First-principles data

Cr₅W₄ (110) (I4/mmm), 12.6 Å thin film by HSE06 -> work function 5.1 eV